First-principles data

Ru(CO)$_5$* → Ru(CO)$_4$* + CO* on Ru(0001) precovered with 7.5 H atoms/nm², supercell area of 1.59 nm² by rev-vdW-DF2 -> Ru-O bond length in the transition state (breaking bond) 2.88 Å, magnitude of the TS imaginary frequency with the slab atoms held fixed 51 cm-1, Q$_{ads}$^TS (Bader, net) -1.27 e, ΔE$_{ZPE}$‡ for the forward reaction 0.00 eV